First-principles data

| compound | case | functional | remark | result |
|---|---|---|---|---|
| wurtzite GaN with Mg on 8.33% of the cation sites and Si on 8.33% of the cation sites | (0001) film at 0% biaxial strain, one quasi-random Ga40Mg4Si4N48 cell | r2SCAN+rVV10 | - | ECN(Ga) 3.9; mean bond length of gallium atoms 1.940 Å; ECN(Mg) 4.0; mean bond length of magnesium atoms 2.028 Å; ECN(Si) 3.9; mean bond length of silicon atoms 1.784 Å |
| InGaZnO4 in the amorphous phase | Zn atom (bonded to 4 O; 3.05 Å from the defect) at an O vacancy holding one H (charge -1; as H on metal; the missing O was bonded to 2 In and 1 Zn; nearest metals In at 2.0 Å, In at 2.1 Å, Zn at 2.4 Å, Ga at 2.8 Å and Ga at 2.9 Å) | r²SCAN | not checked against measurements; a learned potential made the glass; metals trap two of the electrons, and in HSE06 such forms are almost never as stable as charge +1; without the cell's charged background, about 0.2 eV higher per unit of positive charge; with the core hole its sign may differ | initial-state chemical shift of the Zn 1s binding energy from its mean in the defect-free film 0.10 eV; initial-state Zn 1s core-level binding energy shift relative to the same atom in the defect-free structure 0.07 eV |